{"compound": "aqueous cleavage of the Si-H bond of Si-H on the dimer of a nine-atom cage cut from Si(100) and capped with H (a cluster model of silicon) by OH⁻", "system": "3 added explicit waters, c(etchant) = 1 mol/L, along the associative path", "method": "r2SCAN-D4/SMD//B3LYP-D4", "remark": "this method missed its lab check", "Gibbs free energy of the reactant complex relative to the separated reactants at 25 °C [kJ mol⁻¹]": 28.8, "Gibbs free energy of the first transition state (Si-O bond formation) relative to the separated reactants at 25 °C [kJ mol⁻¹]": 50.5, "ΔG for forming the first intermediate, an adduct, from the separate reactants at 25 °C [kJ mol⁻¹]": 30.8, "Gibbs energy at 25 °C of the second transition state, where the silicon–hydrogen bond breaks, referenced to infinitely separated reactants [kJ mol⁻¹]": 66.1, "free energy of intermediate 2, with the bond cleaved and a new group on the centre, relative to the isolated reactants at 25 °C [kJ mol⁻¹]": 47.7, "Gibbs energy ΔG of the post-reactive complex relative to the reactants at infinite separation (25 °C) [kJ mol⁻¹]": -64.4}
{"compound": "H atom transfer from adsorbed N(CH3)2 to the Al-terminated RuAl(100) surface, leaving CH3NCH2*", "method": "RPBE//rev-vdW-DF2", "forward activation barrier from the adsorbed reactant [eV]": 1.16}
{"compound": "gas-phase reaction ReCp(CO)2(NMe3) → ReCp(CO)2 + NMe3", "method": "a collision-limit estimate on ωB97M(2)//PBE0-D3(BJ)", "remark": "not checked against measurements", "log10 of the upper limit to the high-pressure-limit rate constant (s⁻¹) at 200 °C": -1.8, "log10 of the upper limit to the high-pressure-limit rate constant (s⁻¹) at 300 °C": 1.9, "log10 of the upper limit to the high-pressure-limit rate constant (s⁻¹) at 400 °C": 4.5}
{"compound": "Mo(110), with half a layer of O in threefold hollows (2×1)", "system": "C atom (bonded to 3 H and Hf, and to 2 Mo of the surface) of intact adsorbed HfCp2Me2, coverage 0.89 per nm²", "method": "r2SCAN on r2SCAN+rVV10 geometries", "remark": "at best metastable, as a reacted form is lower", "Bader charge on C in the ground state [e]": -0.62, "q_Bader(C) with the core hole (hole charge included) [e]": -1.36, "core-hole-induced increase in the adsorbate's Bader electron count (overestimates CT)": 0.60}
{"compound": "neutral Hf atom interacting with a neutral W atom in vacuum", "system": "lowest electronic state identified", "method": "scalar-relativistic r2SCAN", "energy of the next electron configuration found above the lowest at 2.2 Å separation [eV]": 0.08}
{"compound": "surface reaction AlH(CH3)2* + TiF4* → AlH(CH3)2F* + TiF3* on the Al-terminated γ-TiAl(110) surface", "method": "optB88-vdW//rev-vdW-DF2", "remark": "this method puts whole depositions too far uphill", "reaction energy relative to isolated adsorbed species, without coadsorbate interactions [eV]": 0.41}
{"compound": "diamond cubic Si", "space_group": "Fd-3m, No. 227", "system": "nearest-neighbor N_i–Sb_Si pair, charge +1, spin 1/2, about Cs symmetry, nucleus: Si with 4 Si at 2.34 to 2.36 Å, 5.7 Å from the atom with the most spin, mean of 2 alike", "method": "DD-PBE0 on HSE06 geometries", "remark": "sensitive to the k-mesh; the isotropic part lacks core polarization", "²⁹Si isotropic hyperfine coupling constant [MHz]": -10.9, "anisotropic part b of the silicon-29 hyperfine interaction (where A∥ = a + 2b) [MHz]": -1.17}
{"compound": "wurtzite BeO", "system": "Si_Be, direction-averaged, q = +2, n_def = 1e20 cm⁻³, carrier-phonon scattering not included", "method": "PBEsol (partly with r2SCAN force constants) + T-matrix and Boltzmann transport", "remark": "the same calculation in r2SCAN missed its lab check on dopants that give free carriers; the force constants are rough", "κ_lat at 300 K with the defects modeled as pure mass disorder [W/mK]": 242}